| formula | system | method | remark | result |
|---|---|---|---|---|
| C-substituted o-ZrO2 (Pca2₁, polar) with C on 3.12% of anion sites and compensating vacancies on 3.12% of O sites | mechanically free, Zr32C2O60 cell, monodomain, long axis as 1, polarization as 3, sign of P taken from the fluorite reference | DFT-PBEsol | not checked against measurements | piezoelectric strain constant d33 -1.0 pm/V; piezoelectric strain constant d31 -0.1 pm/V; piezoelectric strain constant d32 -2.7 pm/V; piezoelectric strain constant d15 -0.4 pm/V; piezoelectric strain constant d24 14.3 pm/V; d33,f of a substrate-clamped film along the c axis -2.01 pm/V |
| polar orthorhombic (Pca21) Hf0.75Zr0.25O2 with Mg on 6.25% of the cation sites and compensating vacancies on 3.12% of the O sites | stress-free, one quasi-random Hf23Zr7Mg2O62 cell, single domain, axis 1 the long one and 3 along the polarization as counted from fluorite | r²SCAN+rVV10 | not checked against measurements | piezoelectric strain constant d33 -1.2 pm/V; piezoelectric strain constant d31 -0.9 pm/V; piezoelectric strain constant d32 -2.1 pm/V; piezoelectric strain constant d15 0.0 pm/V; piezoelectric strain constant d24 8.3 pm/V; d33,f of a substrate-clamped film along the c axis -2.11 pm/V |
| wurtzite AlN with Be on 4.17% of the cation sites and Ti on 4.17% of the cation sites | stress-free, one quasi-random Al44Be2Ti2N48 cell, single domain | hybrid DFT (HSE06) | the same calculation in r2SCAN+rVV10 missed its lab check | piezoelectric strain constant d33 5.8 pm/V; piezoelectric strain constant d31 -2.2 pm/V; piezoelectric strain constant d15 -2.2 pm/V; d33,f of a substrate-clamped film along the c axis 4.38 pm/V |
| polar orthorhombic (Pca21) Hf0.25Zr0.75O2 with Ti on 3.12% of the cation sites | mechanically free, single Zr24Hf7TiO64 SQS, monodomain, long axis as 1, polarization as 3, sign of P taken from the fluorite reference | DFT-PBEsol | not checked against measurements | piezoelectric strain constant d33 -2.5 pm/V; piezoelectric strain constant d31 -3.7 pm/V; piezoelectric strain constant d32 -2.9 pm/V; piezoelectric strain constant d15 -4.3 pm/V; piezoelectric strain constant d24 9.2 pm/V; d33,f of a substrate-clamped film along the c axis -4.51 pm/V |
| hexagonal wurtzite ZnO having Na on 8.33% of its cation sites and compensating vacancies on 4.17% of its O sites | single-domain, fully relaxed Zn44Na4O46 supercell, one special quasi-random structure | DFT (LDA) | the same calculation in r2SCAN+rVV10 missed its lab check | piezoelectric strain constant d33 12.9 pm/V; piezoelectric strain constant d31 -6.5 pm/V; piezoelectric strain constant d15 -15.5 pm/V; d33,f of a substrate-clamped film along the c axis 6.39 pm/V |
| lanthanum-doped Hf0.25Zr0.75O2 in the polar Pca2_1 phase, La on 12.5% of cation sites with compensating V_O on 3.12% of O sites | mechanically free, single Zr21Hf7La4O62 SQS, monodomain, long axis as 1, polarization as 3, sign of P taken from the fluorite reference | r²SCAN+rVV10 | not checked against measurements; the polar phase is strongly distorted | piezoelectric strain constant d33 -1.0 pm/V; piezoelectric strain constant d31 0.3 pm/V; piezoelectric strain constant d32 -1.7 pm/V; piezoelectric strain constant d15 2.0 pm/V; piezoelectric strain constant d24 9.1 pm/V; d33,f of a substrate-clamped film along the c axis -1.53 pm/V |